Simulation summary

- one adsorbed H atom on an Cu(110) substrate: transition-state theory on PBEsol with r²SCAN+rVV10's prefactor (remark: the same calculation in r2SCAN+rVV10 missed its lab check on barriers; only a scale, as the barrier is under 3 kT) per-path rate constant for hopping in the lowest-barrier direction at 400 °C 2.2e+12 s⁻¹
- one Mo adatom on strained Ru(0001) (ε<sub>xx</sub> = ε<sub>yy</sub> = +1.5%): transition-state theory on r²SCAN+rVV10 (remark: not checked against measurements) per-path rate constant for hopping in the lowest-barrier direction at 25 °C 370 s⁻¹, per-path rate constant for hopping in the lowest-barrier direction at 100 °C 36000 s⁻¹, per-path rate constant for hopping in the lowest-barrier direction at 250 °C 6.7e+06 s⁻¹, per-path rate constant for hopping in the lowest-barrier direction at 400 °C 1.2e+08 s⁻¹
- lone copper adatom on a pseudomorphic Mo monolayer film on W(110): transition-state theory on r²SCAN+rVV10 (remark: not checked against measurements; the added element's arrangement is assumed) per-path rate constant for hopping in the lowest-barrier direction at 25 °C 4.4e+07 s⁻¹, per-path rate constant for hopping in the lowest-barrier direction at 100 °C 3.3e+08 s⁻¹, per-path rate constant for hopping in the lowest-barrier direction at 250 °C 3.2e+09 s⁻¹, per-path rate constant for hopping in the lowest-barrier direction at 400 °C 1.1e+10 s⁻¹
- lone cobalt adatom on a pseudomorphic Ta monolayer film on Mo(110): transition-state theory on PBEsol with r²SCAN+rVV10's prefactor (remark: not checked against measurements; functionals disagree on its spin; the added element's arrangement is assumed) per-path rate constant for hopping in the lowest-barrier direction at 25 °C 76 s⁻¹, per-path rate constant for hopping in the lowest-barrier direction at 100 °C 9600 s⁻¹, per-path rate constant for hopping in the lowest-barrier direction at 250 °C 2.4e+06 s⁻¹, per-path rate constant for hopping in the lowest-barrier direction at 400 °C 5.1e+07 s⁻¹
- a single Mo adatom on Ta(110) with Mg in a quarter of its top layer: transition-state theory on r²SCAN+rVV10 (remark: not checked against measurements; the search for paths was incomplete; the adatom is metastable, as it's lower once it enters or rearranges the surface; a saddle lies slightly off the traced path; the added element's arrangement is assumed) per-path rate constant for hopping in the lowest-barrier direction at 25 °C 1.3e-13 s⁻¹, per-path rate constant for hopping in the lowest-barrier direction at 100 °C 2e-08 s⁻¹, per-path rate constant for hopping in the lowest-barrier direction at 250 °C 0.016 s⁻¹, per-path rate constant for hopping in the lowest-barrier direction at 400 °C 31 s⁻¹
- one adsorbed Al atom on an Co(0001) substrate: transition-state theory on r²SCAN+rVV10 with RPBE's prefactor (remark: this method missed its lab check on barriers) per-path rate constant for hopping in the lowest-barrier direction at 25 °C 5.6e+09 s⁻¹, per-path rate constant for hopping in the lowest-barrier direction at 100 °C 1.8e+10 s⁻¹, per-path rate constant for hopping in the lowest-barrier direction at 250 °C 7.1e+10 s⁻¹